PBEsol on HSE06 bands + SOC run on antifluorite Na₂S (space group Fm3̄m, no. 225) finished: electron mobility at 300 K (mean over directions) = 83.62 cm²/(V s)
PBE0 run on tetragonal ordered AlSb₀.₅As₀.₅ (space group P4̄m2, no. 115) finished: theoretical band gap = 2.02 eV